Computed values

optB86b-vdW on r2SCAN geometries predicts that vacancy-assisted bismuth migration in Ru2Al3 in #139 (substitutional on the Al site, paired with V_Al) (remark: the same calculation in r2SCAN missed its lab check; an upper bound) has an activation energy of diffusion at a fixed vacancy concentration of 0.91 eV.
r2SCAN-D4//ωB97X-D3(BJ) predicts that the gas-phase ligand exchange TaCp(CO)4 + AlH3 → TaH(CO)4 + AlH2Cp (remark: not checked against measurements) has an enthalpy change of the reaction at 298 K of 217.0 kJ/mol.
HSE06 on r2SCAN geometries gives an O atom (bonded to 2 In and 1 Ga; to 2 In, 1 Ga and 1 Zn without the defect; 2.74 Å from the defect) at an O vacancy with one H 2.3 Å away (charge -1; as H on metal; the missing O was bonded to 2 In and 1 Ga; the metals nearest to the vacant site are Ga at 1.4 Å, In at 1.8 Å, In at 2.2 Å, Ga at 3.3 Å and Zn at 3.5 Å) in a-InGaZnO4 obtained at a quenching rate of 3 K ps⁻¹ (remark: such values missed their lab check; a learned potential made the glass; metals trap two of the electrons, and in HSE06 such forms are almost never as stable as charge +1) a C_Q(¹⁷O) of 4.14 MHz.
rev-vdW-DF2 predicts that the band of the N-H stretch of NH bonded to Hf and N (one mode per cell) at the reacting site after the step N-HfCl3* + N2H4 → N-HfCl2(NHNH2)* + HCl (earlier: HfCl4 binds at N-H and loses Cl as HCl) on β-Si3N4(0001) with 6.0 NH2 and 6.0 NH per nm² (1.5 nm² cell) (remark: such values missed their lab check in r2SCAN+rVV10; the product may have lower forms) has a harmonic frequency of 3358 cm⁻¹.
DD-r2SCAN gives a nitrogen–calcium defect pair (N_O–Ca_Ga) in β-gallium oxide (lowest formation energy configuration for each q) (remark: the supercell may bias an open shell's anisotropy; not checked against measurements) a lowest principal value of the elastic dipole tensor for q = +3, E_F = E_VBM (positive = expansive) of 17.4 eV, a middle eigenvalue of the elastic dipole tensor, charge state +3, E_F at the valence band maximum (positive for lattice expansion) of 23.1 eV and a most positive principal value of the elastic dipole tensor for charge state +3, Fermi level pinned at the VBM (positive for an expansive defect) of 33.5 eV.
r2SCAN+rVV10 gives the reaction Sn-O + H2O → Sn-OH + H-O of one molecule with one Sn-O bond in amorphous-phase ZnSnO3 (one 2.29 Å Sn–O bond selected for low product energy, attacked Sn with 6 O neighbours, leaving O with 2 Zn and 2 Sn neighbours at 97°, 102° and 133° to the bond) (remark: a learned potential made the glass; the attacked bond doesn't fully break) a calculated E_g(Γ) at the transition state of 1.25 eV and a calculated supercell band gap at Γ in the product state of 1.34 eV.
HSE06-D3(BJ)//r2SCAN+rVV10 gives the ligand transfer F* + SiBr4 → Br* + SiFBr3, which hands Br to a top Hf atom (originally bonded to 6 F) on amorphous HfF4 model (1.39 nm² surface cell) (remark: r2SCAN+rVV10 missed its lab check on barriers; one site of one small amorphous model) an activation energy from the adsorbed state of 0.73 eV, an E_TS − E_separated reactants of 0.07 eV, an activation energy of the reverse reaction, measured from the adsorbed products of 0.89 eV and an E_a,overall (largest rise from any state to a later one, incl. desorption) of 0.73 eV.
RPBE//rev-vdW-DF2 predicts that Si2Cl6* dissociation to 2 SiCl3* on Mo3Si(110) (Si-terminated) with a preadsorbed PF3 coverage of 3.0 nm⁻² (surface cell area 1.35 nm²) (remark: the layer rearranges into a higher form than its reference, and a lower one may exist; only an estimate, as no saddle converged; the reactant is unbound in this method, so this means little) has a reaction barrier measured from the adsorbed reactant of 2.28 eV.
PBEsol ΔSCF on r2SCAN geometries predicts that an oxygen–gallium defect pair (O_C–Ga_Si) in 4H-silicon carbide (4H polytype, charge +1, on the Si site with 4 C at 1.89 to 1.90 Å and the C site with 4 Si at 1.88 to 1.90 Å, atom: Ga with 3 C at 1.94 Å and 1 O at 2.30 Å, part of the defect) (remark: such values missed their lab check, which had only other elements) has a Ga 2p core-level shift with respect to Ga_Si in the -1 charge state of 1.62 eV.
HSE06 gives a Ge atom (bonded to 2 Si at 2.41 Å and 1 Ge at 2.47 Å; 0.0 Å from the defect's centre; 0.9 Å into the Si0.5Ge0.5 from the interface) at a Ge dangling bond (backed by two Si and one Ge) (charge 0; spin moment 1 μB; 0.9 Å into the Si0.5Ge0.5 from the interface) in a stack of SiO2 on unstrained Si0.5Ge0.5(001) (remark: one small model of the interface; the alloy is an ordered stand-in) a ground-state IAO charge of Ge of -0.11 e.
ωB97M-V//ωB97X-D3(BJ) predicts that the gas-phase reaction Hf(CH3O)(MeCp)2(CH3) + SiH(NH2)3 → HfH(MeCp)2(CH3) + Si(NH2)3(OCH3) (second reactant: a molecular model of a hydride on nitride; surface modeled: silicon nitride) (remark: not checked against measurements) has an enthalpy change of the reaction at 298 K of 28.0 kJ/mol, a ΔG_rxn (100 °C, 1 bar) of 23.0 kJ/mol, a ΔG_rxn (200 °C, 1 bar) of 21.7 kJ/mol, a ΔG_rxn (300 °C, 1 bar) of 20.4 kJ/mol and a ΔG_rxn (400 °C, 1 bar) of 19.0 kJ/mol.
r2SCAN+rVV10//rev-vdW-DF2 gives solid Pb(C9H10NS2)2 (C9H10NS2 has SMILES CN(Cc1ccccc1)C(=S)[S-]) (molecular crystal, space group P2/c, 2 formula units per primitive cell) (remark: the same calculation in rev-vdW-DF2 missed its lab check on differences between like compounds) a Δ_subH at 298 K of 211.6 kJ/mol.
ωB97M-V//ωB97X-D3(BJ) gives gaseous La(iPr)2 (name: diisopropyllanthanum) (remark: not checked against measurements) an adiabatic IP of 4.28 eV.
dielectric-dependent range-separated hybrid r2SCAN predicts that Al on Sn's site in free-standing monolayer SnO (remark: the same atoms are lower as another defect; such values missed their lab check) has an acceptor level (0/-) above E_v of 3.69 eV, an acceptor level (0/-) below E_c of 1.93 eV and a (0/-1) charge transition level relative to the vacuum level of -3.36 eV.
r2SCAN+rVV10//rev-vdW-DF2 predicts that the reaction Al(Me-amd)Cl2* → AlCl2* + Me-amd* on Al-terminated Ni2Al3(10-11) (Me-amd: N,N'-dimethylacetamidinate) (remark: this method puts whole depositions too far uphill) has a reaction energy relative to isolated adsorbed species, without coadsorbate interactions of 0.36 eV.
non-spin-polarized r2SCAN+rVV10//rev-vdW-DF2 in VASP predicts that the reaction SiIOCH(CH3)2* → CH3CH(CH3)O* + SiI* on C54-TiSi2(131) (remark: the same calculation in rev-vdW-DF2 missed its lab check; these minima needn't be the lowest) has a forward energy barrier measured from the nearest reactant-side minimum along the reaction path of 0.456 eV and a reverse E_a from the product-side minimum next to the TS of 0.201 eV.
HSE06 gives O on Sb's site in zinc-blende GaSb in F-43m (in its lowest form at each charge) (remark: not checked against measurements) a ΔE^f (q = +1, E_F = E_v, hydrostatic, ΔV/V_0 = -1.5%) of -116 meV, a ΔE^f (q = +1, E_F = E_v, hydrostatic, ΔV/V_0 = +1.5%) of 107 meV, a change in defect formation energy at -2% biaxial strain in the (001) plane, most favorable orientation, charge state +1, Fermi level at the VBM of -124 meV, a change in defect formation energy at +2% biaxial strain in the (001) plane, most favorable orientation, charge state +1, Fermi level at the VBM of 282 meV, a formation enthalpy change of the defect in charge state +1 with uniaxial loading along [110] to -1% strain, preferred orientation, Fermi energy at the valence-band edge of -28 meV and a formation enthalpy change of the defect in charge state +1 with uniaxial loading along [110] to +1% strain, preferred orientation, Fermi energy at the valence-band edge of 25 meV.
rev-vdW-DF2 gives an ordered monolayer of the thiol C10H5F17S (R-SH → RS* + ½ H2, R = 1H,1H,2H,2H-perfluorodecyl) on bare Pt(111) substrate (2.5 × 10¹⁴ molecules/cm², 1 per cell) (remark: this kind of calculation missed its lab check; such tilts were far too large) a tilt angle of the tails relative to the surface normal of 54 deg.
rev-vdW-DF2 gives the band of the O-H stretch of OH bonded to Hf and Si (one mode per cell) at the reacting site after the step Hf-O-H* + GaMe3 → Hf-O-GaMe2* + CH4 (earlier: HfCl4 binds at O-H and loses Cl as HCl, then H2O replaces the grafted group's Cl with OH, releasing HCl (three times)) on low-cristobalite SiO2(101) (single-silanol coverage: 4.9 nm⁻²) (cell area 1.6 nm²) (remark: the product may have lower forms) an average length of the stretching bonds of 0.982 Å.
BEEF-vdW on rev-vdW-DF2 geometries gives an ordered monolayer of the phosphonic acid C18H39O3P (R-PO(OH)2 → RPO3H* + ½ H2, R = octadecyl) on bare Ni(111) substrate (4.81 × 10¹⁴ molecules/cm², 1 per cell) (remark: not checked against measurements) an energy change per molecule on reaction of the gas with the uncoated surface (negative if energy is released) of -2.08 eV and a bare-substrate work function of 5.27 eV.
r2SCAN+rVV10 predicts that a single W adatom on clean AlN(10-10) (remark: this method missed its lab check on barriers; assumes that the spin changes freely along the path) has a hopping diffusion barrier E_hop along the next-easiest direction after the easiest of 2.046 eV.
r2SCAN gives a Zn atom (bonded to 5 O; to 4 O without the defect; 3.92 Å from the defect) at an O vacancy (charge +2; the missing O was bonded to 4 In; nearest metals In at 2.0 Å, In at 2.5 Å, In at 2.9 Å, In at 3.0 Å and Zn at 3.2 Å) in amorphous In-Zn oxide (In:Zn = 5:1) (remark: not checked against measurements; a learned potential made the glass; includes a lasting rearrangement of the glass; without the cell's charged background, about 0.2 eV higher per unit of positive charge; with the core hole its sign may differ) an initial-state zinc 1s core-electron binding energy minus its mean value in the film without defects of -0.69 eV and an initial-state ΔBE(Zn 1s) vs. the same atom without the defect of -0.36 eV.
HSE06-D3//r2SCAN+rVV10 gives Ru(EtCp)2 adsorbed on bare wurtzite ZnO(10-10) (associative (non-dissociative) adsorption at 0.54 nm⁻²) (remark: not checked against measurements) an E_slab+ads − E_slab − E_ads,free of -1.47 eV.
r2SCAN ΔSCF predicts that the O atom (of those within 4 Å) whose 1s level changes most at interstitial H (charge -1) in amorphous 5:1:3 indium-gallium-zinc oxide (remark: not checked against measurements; a learned potential made the glass; without the cell's charged background, about 0.2 eV higher per unit of positive charge; some sites include a lasting rearrangement of the glass; most sites probably have a lower form) has an average O 1s chemical shift from the mean oxygen binding energy in the defect-free film (24 sites) of -0.38 eV, an O 1s BE shift vs. the defect-free film's O mean (lowest of 24 sites) of -0.94 eV, a ΔBE(O 1s) relative to the O mean in the defect-free film (max of 24 sites) of 0.43 eV, a relative O 1s binding energy (O mean in the defect-free film set to zero), mean across the 3 sites with 2 In + 1 Zn coordination of -0.66 eV, a relative O 1s binding energy (O mean in the defect-free film set to zero), mean across the 5 sites with 2 In + 2 Zn coordination of -0.50 eV and a relative O 1s binding energy (O mean in the defect-free film set to zero), mean across the 3 sites with 3 In + 1 Zn coordination of -0.68 eV.
LC-ωPBE-D3(BJ)/SMD//B3LYP-D4 predicts that Si–N bond cleavage in Si(NH2)F2-NHSiH3 (a silicon nitride cluster model) by OH⁻ with N(CH3)4⁺ in aqueous solution (1 M pre-complexed etchant, +3 explicit H2O, associative route) (remark: this method missed its lab check; the change with temperature is unreliable; ωB97M-V's Si-N barriers are far below those from measured etch rates) has a log10 k (Eyring, per bond, k in s⁻¹, 80 °C, 1 M preassociated etchant) of 4.7.
PBEsol predicts that beryllium- and silicon-codoped wurtzite GaN, with 4.17% and 4.17% of cation sites occupied, respectively (zero stress, single Ga44Be2Si2N48 SQS, homogeneous polarization switching via the nonpolar h-BN-like phase) (remark: not checked against measurements) has a ferroelectric switching energy barrier of 459.7 meV per formula unit, an energy of the switched state referenced to the as-built state, dopants staying on the same sites of -1.2 meV per formula unit and a half of the polarisation reversal 2P_s along the c-axis of 135.7 μC/cm2.
HISS predicts that near-interface O vacancy in Al2SiO5/GaN(0001) (a-Al2SiO5/GaN(0001) Ga-face, interface 1, 2.6 Å into the a-Al2SiO5, site bonded to 2 Si) (remark: one site in one model; a nearby site is lower; a lower state of another sort isn't counted; includes a wider rearrangement of the stack; not converged with the cell's size; a lower structure may be missing; the same calculation in HSE06 missed its lab check) has an E_t − E_v (+2/0), GaN of 2.82 eV.
r2SCAN+rVV10 gives the band of the antisymmetric Mo-O stretch of O bonded to three Mo (the higher in wavenumber of 2 such; one mode per cell) at the reacting site after the step OMe* → O* + CH3* (earlier: OMe is adsorbed alone) on adsorbate-free Mo(110) (cell area 1.1 nm²) (remark: such values missed their lab check in r2SCAN+rVV10; the product may have lower forms) a harmonic frequency of 417 cm⁻¹ and a harmonic frequency of the deuterated isotopologue (D replacing H) of 417 cm⁻¹.
optB86b-vdW on r2SCAN geometries predicts that migration of the osmium interstitial in diniobium nitride in #162 (remark: not checked against measurements) has an activation energy for migration within the (001) plane of 2.03 eV, a migration energy for three-dimensional diffusion of 2.98 eV and a dissolution energy of Os at the rate-limiting saddle point (reference: bulk osmium) of 7.22 eV.
RPBE on r2SCAN geometries predicts that Ir in solid solution in niobium disilicide in #180 (element-rich limits at μ_i = μ_i(pure element) or where a vacancy formation energy reaches zero, other compounds neglected) (remark: not checked against measurements) has an equilibrium E_a for interstitial diffusion from the ground-state site, Nb-rich of 3.49 eV and an equilibrium E_a for interstitial diffusion from the ground-state site, Si-rich of 4.34 eV.
BEEF-vdW on rev-vdW-DF2 geometries gives an ordered monolayer of the carboxylic acid C3H6O2 (R-COOH → RCOO* + H*, R = ethyl, H* on a surface anion) on bare GaN(10-10) (4.06 molecules per nm², 2 per cell) (remark: this kind of calculation missed its lab check; such changes were mostly too negative) a surface-dipole contribution to the work function change on coating (vacuum-level step, no band bending) of -0.80 eV.
r2SCAN predicts that a-Al2O3/a-SiO2 interface with a nearby oxygen vacancy (at a depth of 0.5 Å in amorphous Al2O3 from interface 2) (remark: one site in one model; a metastable level in HSE06; includes a wider rearrangement of the stack; a lower structure may be missing; the same calculation in HSE06 missed its lab check) has a thermodynamic transition level ε(+2/+1) relative to the valence band maximum of amorphous Al2O3 of 3.11 eV.